DFT-PBEsol gives BaCaLi2P2 (space group P-3m1) a mean electron mass of 0.45 m_e. r2SCAN+rVV10 gives Bi2SrS4 (space group #166) a mean electron mass of 0.31 m_e. DFT-PBEsol predicts that Zn2CdBe3S6 (space group #156) has a mean electron mass of 0.35 m_e. vdW-DF2 predicts that CoYH6 (space group #166) has a mean electron mass of 0.71 m_e. GAM predicts that GaIrS (space group #31) (remark: doubtful) has a mean electron mass of 0.80 m_e. DFT-PBEsol predicts that Cs2PoBr5Cl (space group I4mm) has a mean electron mass of 0.44 m_e. DFT-r2SCAN predicts that Lu2AlInO6 (space group P21/c) has a mean electron mass of 0.39 m_e. vdW-DF2 gives Mg2Cd3SSe4 (space group Imm2) a mean electron mass of 0.11 m_e. AM05 gives Pb2SrSe3 (space group #164) a mean electron mass of 0.19 m_e. DFT-PBEsol predicts that Pb2ZrBaO6 (space group #99) has a mean electron mass of 0.22 m_e. DFT-PBEsol predicts that TlLiRbSb (space group #160) has a mean electron mass of 0.27 m_e. r2SCAN+D4 predicts that Sr2SeI2 (space group #164) has a mean electron mass of 0.57 m_e. DFT-r2SCAN predicts that YTeBr (space group #129) has a mean electron mass of 0.42 m_e. vdW-DF3-opt2 gives Zn3BeSeTe2S (space group #25) a mean electron mass of 0.15 m_e. DFT-HSE06 gives GaLiS2 (space group #122) a mean electron mass of 0.35 m_e. DFT-r2SCAN gives BeMg3Te4 (space group I-42m) a mean electron mass of 0.39 m_e.